Calculations on the etch step (*Si)2(*SiH)Si• + CH2F2(g) → (*Si)2(*SiH)SiF + CH2F(g) (the dangling bond taking F from CH2F2) on Si(100)-(2×1), with one H on each dimer atom (1.18 nm² cell) with transition-state theory on HSE06-D3(BJ)//r2SCAN+rVV10 with a ωB97M-V cluster correction (remark: r2SCAN+rVV10 missed its lab check on barriers; semilocal DFT tends to lower or remove radicals' barriers) yield a log₁₀ of the barrier-crossing rate (s⁻¹ per free site) from the gas phase at 25 °C and 1 Torr of -16.2, a log₁₀ of the barrier-crossing rate (s⁻¹ per free site) from the gas phase at 250 °C and 1 Torr of -8.0, a log₁₀ of the barrier-crossing rate (s⁻¹ per free site) from the gas phase at 600 °C and 1 Torr of -3.4, a log₁₀[k(25 °C)/s⁻¹] for reaction from the adsorbed complex of -8.4 and a log₁₀[k(250 °C)/s⁻¹] for reaction from the adsorbed complex of 0.6. Calculations on the reaction O-WCl5* + NH3 → O-WCl4(NH2)* + HCl (co-reactant's ligand exchange; following O-H* + WCl6 → O-WCl5* + HCl; the grafted W is bonded to one O of the surface) on (101) surface of α-cristobalite SiO₂ with 4.9 Q³ silanols per nm² (1.63 nm² supercell) with transition-state theory on r2SCAN+rVV10 (remark: this method missed its lab check on barriers) yield a log10 of the barrier-crossing rate in s⁻¹ per vacant site from the gas phase at 100 °C and 1 Torr of -3.7, a log10 of the barrier-crossing rate in s⁻¹ per vacant site from the gas phase at 200 °C and 1 Torr of -2.4, a log10 of the barrier-crossing rate in s⁻¹ per vacant site from the gas phase at 300 °C and 1 Torr of -1.4, a log10 of the barrier-crossing rate in s⁻¹ per vacant site from the gas phase at 400 °C and 1 Torr of -0.8, a log10(kf/s⁻¹) at 100 °C starting from the adsorbed pre-reaction complex of -2.6 and a log10(kf/s⁻¹) at 200 °C starting from the adsorbed pre-reaction complex of 0.5. With transition-state theory on rev-vdW-DF2//r2SCAN+rVV10, we obtain for the reaction Si3H8(g) → Si3H7* + H* (dissociative adsorption) at neighbouring atoms of two dimers in one row (bare Ge and bare Ge) on clean germanium (001) surface with a 2×1 reconstruction (2.56 nm² surface cell) (remark: r2SCAN+rVV10 missed its lab check on barriers) a log10 r (r in s⁻¹ per free site), from the gas phase at 1 Torr and 300 °C of 0.6, a log10 r (r in s⁻¹ per free site), from the gas phase at 1 Torr and 400 °C of 0.5, a log10 r (r in s⁻¹ per free site), from the gas phase at 1 Torr and 500 °C of 0.4, a lg(k/s⁻¹), adsorbed state → TS, at 300 °C of 9.1, a lg(k/s⁻¹), adsorbed state → TS, at 400 °C of 9.6 and a lg(k/s⁻¹), adsorbed state → TS, at 500 °C of 10.0. With transition-state theory on rev-vdW-DF2//r2SCAN+rVV10, we obtain for the reaction Ga(CH3)3(g) + H* → Ga(CH3)2* + CH4(g) (exchange with a surface group; the molecule's C atom bonds to the surface group's H atom, and the rest of the molecule stays on the surface) at a surface N atom on H/InN(0001̄) (H adatoms at 0.75 per surface atom, 1.30 nm² cell) (remark: not checked against measurements) a log10 r (r in s⁻¹ per free site), from the gas phase at 1 Torr and 400 °C of 0.8, a log10 r (r in s⁻¹ per free site), from the gas phase at 1 Torr and 550 °C of 0.6, a log10 r (r in s⁻¹ per free site), from the gas phase at 1 Torr and 700 °C of 0.6, a lg(k/s⁻¹), adsorbed state → TS, at 400 °C of 3.7, a lg(k/s⁻¹), adsorbed state → TS, at 550 °C of 5.5 and a lg(k/s⁻¹), adsorbed state → TS, at 700 °C of 6.8.